DFT results

m-HfO$_2$, As-for-O substitution, charge 0, spin 1/2, on the O site with 3 Hf at a mean 2.08 Å, about C1 symmetry, nucleus: Hf with 6 O at 2.02 to 2.24 Å and 1 As at 2.79 Å, 2.79 Å from the atom with the most spin
functional: HSE06
remark: this charge is never the stable one; the isotropic part lacks core polarization
¹⁷⁷Hf principal hyperfine coupling constant (smallest in magnitude): 22.3 MHz
¹⁷⁷Hf A-tensor eigenvalue of intermediate magnitude: 22.7 MHz
¹⁷⁷Hf principal hyperfine coupling constant (largest in magnitude): 31.1 MHz